First-principles data

With HSE06 on r²SCAN geometries, we obtain for an O atom (neighbours Ga at 1.89 Å (which has 4 O), In at 2.07 Å (5 O), In at 2.26 Å (4 O); 3.91 Å from the defect) at an O vacancy holding one H (charge 0; as H on metal; the missing O was bonded to 2 In and 2 Zn; nearest metals In at 2.1 Å, Zn at 2.4 Å, In at 2.4 Å, Zn at 2.6 Å and Ga at 4.1 Å) in InGaZnO₄ (amorphous, low density, 5.24 g/cm³) (remark: a learned potential made the glass; this form is never the stable one in HSE06) a s-like net spin within the atom's PAW radius of 0.008 electrons and an atomic p spin population (PAW sphere) of 0.058 electrons.